Computed values

Br5 Cl1 Cs2 Sn1 in #107 was studied in LAK, where its me* equals 0.43 m0.